DFT results

Q: What does HSE give for the (110) surface of Ag4CuAl3 in P2/m (7.4 Å film)?
A: The density of states within about 0.2 eV of the Fermi energy is 0.285 states/eV per atom.

Task: estimate the HSE result for HfNb2Sn (010) in #11 (5.4 Å slab).
Answer: calculated band gap 0.0 eV

Q: What does GGA-PBEsol give for the (010) surface of MgCdSe2 in Cm (10.6 Å film)?
A: The surface energy per unit area is 0.4 J/m^2.

Q: What does HSE give for the (010) surface of LiSrAs in Pnma (9.0 Å film)?
A: The surface energy per unit area is 0.7 J/m^2.

Task: estimate the GGA-PBEsol result for ordered CrW0.5Mo0.5N2 (11-20) in #187 (4.2 Å slab).
Answer: ⟨d_NN⟩ 1.960 angstrom, separation of the film's two opposite outermost atomic planes 2.643 angstrom and closest atom–atom distance 1.922 angstrom

Q: What does GGA-PBEsol give for a neutral Fe-on-Ge antisite defect (6-fold site) in CuFe2Ge2 in #51 (30-atom supercell, elemental reference states) (remark: doubtful)?
A: The energy of formation is 1.6 eV.

Task: estimate the GGA-PBEsol result for W substituting for Sr in Sr2SnO4 in Cmce (1 in 8).
Answer: energy of substitution 6.0 eV

Q: What does r2SCAN+SOC give for a Ge dopant on a Ga site (site 1 of 3) in Y2AuZn3Ga4 in #21 (1-in-12 replacement)?
A: The density of states within about 0.4 eV of the Fermi energy is 0.297 states/eV per atom.

Q: What does HSE give for a neutral Cu vacancy in RuPt2CuAl2 in #115 (24-atom supercell, elemental reference states) (remark: doubtful: it includes the strain energy of another functional's geometry)?
A: The energy of formation is 1.2 eV.

Q: What does AM05 give for a Cd dopant on an Ag site (next to 6 Ag and 6 Pd) in Pd4Ag5 in #139 (1-in-15 replacement) (remark: doubtful: it includes the strain energy of another functional's geometry)?
A: The energy of substitution is -0.8 eV.

Task: estimate the HSE result for Mg3VRh4 (110) in #123 (10.8 Å slab).
Answer: density of states within about 0.2 eV of the Fermi energy 0.342 states/eV per atom, spin polarisation near the Fermi level -5.79 % and largest local magnetic moment (spin contribution) 2.048 μB

Task: estimate the r2SCAN+D3(BJ)-ATM result for a Ta dopant on a vanadium site in α-TeVO4 (1-in-8 replacement) (remark: doubtful: it includes the strain energy of another functional's geometry).
Answer: energy of substitution -1.3 eV

Task: estimate the DFT-LDA result for a Rh dopant on a Sn site in rock-salt SnSe in #225 (1-in-27 replacement).
Answer: calculated highest occupied to lowest unoccupied eigenvalue gap 0.000 eV

Task: estimate the MS0 result for a neutral Te vacancy in Ga2Se2Te in Cc (40-atom cell, from the pure elements) (remark: doubtful: it includes the strain energy of another functional's geometry).
Answer: energy of formation 2.2 eV

Task: estimate the PET-OMat-S (machine-learned potential) result for MoPd2Au2 in #164.
Answer: G_VRH 29.26 GPa, isotropic Young's modulus in the Voigt–Reuss–Hill (VRH) scheme 82.55 GPa, elastic stiffness c11 216.7 GPa, elastic stiffness c12 166.3 GPa, elastic stiffness c13 103.7 GPa and elastic stiffness c33 213.6 GPa

Q: What does GGA-PBEsol give for BaSr2CaSb2O in I4mm?
A: The harmonic mean of the directional hole effective masses is 0.236 m_0, the G_VRH is 23.71 GPa, the isotropic Young's modulus in the Voigt–Reuss–Hill (VRH) scheme is 58.89 GPa, the elastic stiffness c11 is 82.92 GPa, the elastic stiffness c12 is 22.67 GPa and the elastic stiffness c13 is 22.32 GPa.

Task: estimate the DFT-LDA result for Ti substituting for Ge in GeCu2O4 in C2/c (1 in 4).
Answer: calculated highest occupied to lowest unoccupied eigenvalue gap 0.000 eV

Q: What does rev-vdW-DF2 give for a two-dimensional structure of Sn2PtS4Se2 in #8 (layer number N = 1)?
A: The harmonic mean of the directional hole effective masses is 0.402 m_0.

Q: What does HSE06+D3(BJ) give for N substituting for Se (site 1 of 2) in NbSe2 in P63/mmc (3.12% N) (remark: doubtful: the cells may differ in a second way, such as a distortion that only some of them made, so their differences needn't come from the stated change)?
A: The density of states within about 0.4 eV of the Fermi energy is 0.403 states/eV per atom.

Q: What does r2SCAN+D3(BJ)-ATM give for a sheet of Nb3Br8 in P-3m1 (2 layers)?
A: The work function is 4.6 eV.

Q: What does GGA-PBEsol give for K2VBr6 (110) in #12 (11.7 Å slab)?
A: The density of states within about 0.2 eV of the Fermi energy is 0.736 states/eV per atom, the spin polarisation near the Fermi level is 100 % and the largest local magnetic moment (spin contribution) is 1.050 μB.

Task: estimate the r²SCAN result for a neutral C interstitial in Zr8Ga4CN3 in #164 (supercell of 48 atoms).
Answer: largest displacement magnitude among host-lattice atoms 0.130 angstrom

Task: estimate the r²SCAN result for a Ni dopant on a Pd site in Pd6S in #163 (1-in-36 replacement).
Answer: energy of substitution 0.4 eV

Task: estimate the DFT-LDA result for a neutral Sb vacancy in CuSnSbSe3 in P21/m (24-atom cell).
Answer: calculated highest occupied to lowest unoccupied eigenvalue gap 0.000 eV